triclinic Mg2V2O7 [No. 2] by DFT (PBEsol) (remark: doubtful) → hole effective mass (harmonic mean over directions) 2.463 mₑ
bismuthinite (Bi2S3) [No. 62] by r2SCAN+D3(BJ) → hole effective mass (harmonic mean over directions) 1.756 mₑ
hexagonal KScS2 [No. 194] by DFT (PBEsol) → hole effective mass (harmonic mean over directions) 0.546 mₑ
cinnabar (HgS) [No. 154], applied [1-100]–[11-20] shear of +3% by rev-vdW-DF2 → hole effective mass (harmonic mean over directions) 0.974 mₑ, strain energy Es 0.990 meV/atom, shearing stress 0.437 GPa
monoclinic C4H4N8 [No. 14], under 6 GPa pressure by TASK (remark: doubtful) → hole effective mass (harmonic mean over directions) 2.115 mₑ
cubic NaCaHfNbO6 [No. 216] by r2SCAN meta-GGA (remark: doubtful) → hole effective mass (harmonic mean over directions) 1.457 mₑ
orthorhombic ordered SrTe0.25Se0.75 [No. 74] by MS0 → hole effective mass (harmonic mean over directions) 0.474 mₑ
rhombohedral CaSrPBr [No. 160] by r2SCAN meta-GGA → hole effective mass (harmonic mean over directions) 0.811 mₑ, isotropic shear modulus μ (Hill approximation) 21.58 GPa, Young's modulus (Voigt–Reuss–Hill average) 53.69 GPa, elastic stiffness coefficient c11 72.98 GPa, elastic stiffness coefficient c12 21.31 GPa
tetragonal SrCu2O2 [No. 141], under biaxial strain of +2% in the (100) plane, other dimensions fixed by r2SCAN meta-GGA → hole effective mass (harmonic mean over directions) 0.866 mₑ, strain energy Es 7.404 meV/atom, average in-plane stress (σxx + σyy)/2 (tensile > 0) 4.131 GPa
C8H32B6CrO2 [P21/c], at 6 GPa by optB88-vdW (remark: not the ground state; doubtful: the run may have ended in a false, metastable or unconverged electronic or spin state) → hole effective mass (harmonic mean over directions) 7.833 mₑ, maximum site-projected spin moment 1.786 Bohr magnetons
orthorhombic AtBr2Cl [No. 36] by r2SCAN+D4 → hole effective mass (harmonic mean over directions) 1.461 mₑ
orthorhombic ordered Al0.625Ga0.375N [No. 21], -0.75% strain applied along the [100] axis by DFT (PBEsol) (remark: doubtful) → hole effective mass (harmonic mean over directions) 0.728 mₑ